[PBEsol+D3(BJ)] Hg4STe3 in P-4m2, no. 115 (remark: doubtful: it includes the strain energy of another functional's geometry): ΔHf = -0.07 eV/atom
[DFT-PBEsol] Be2HfCo in Fm-3m: ΔHf = -0.17 eV/atom
[SevenNet-l3i5 (machine-learned potential)] HfVN2 in P-6m2, no. 187: ΔHf = -1.31 eV/atom
[revPBE] BiInO3 in R-3: ΔHf = -1.28 eV/atom
[PET-MAD-S 1.6 (machine-learned potential)] YInB2N4 in Pmmm, no. 47: ΔHf = 0.74 eV/atom
[DFT-r2SCAN] orthorhombic BaH2: ΔHf = -0.63 eV/atom [experiment: formation enthalpy = -40.9 kcal/mol (298 K)]
[PBE+U] AuCoAsO4 in P2_1/c, no. 14: ΔHf = -1.25 eV/atom
[DFT-PBE] rock-salt TiN: ΔHf = -1.74 eV/atom [experiment: formation enthalpy = -337.6 kJ/mol, or -1.749 eV/atom (298.15 K)]
[DFT-PBEsol] HfCrN2 in P3m1 (remark: not the ground state): ΔHf = -0.94 eV/atom
[BLYP] TiW2NbSi4 in Pmm2, no. 25 (remark: doubtful: it relaxed to a cell whose proportions differ from the given one's by over 8%): ΔHf = -0.01 eV/atom
[RPBE] KTlAl2F8 in Cmmm, no. 65: ΔHf = -3.07 eV/atom
[DFT-PBE] Sc2SeTe2, freestanding sheet: ΔHf = -1.32 eV/atom
[SevenNet-0 (machine-learned potential)] Sr2ZrPbO6 in P4/mmm, no. 123: ΔHf = -2.43 eV/atom
[DFT-PBEsol] Lu2SbBi in R-3m, no. 166: ΔHf = -0.89 eV/atom
[DFT-PBE] In2Ga2As3Sb in P3m1, no. 156 (remark: doubtful: it includes the strain energy of another functional's geometry): ΔHf = -0.17 eV/atom
[DFT-PBEsol] Hf2Zr5N7 in C2/m, no. 12, C2/m chemical order, 38% hetero-pairs: ΔHf = -1.98 eV/atom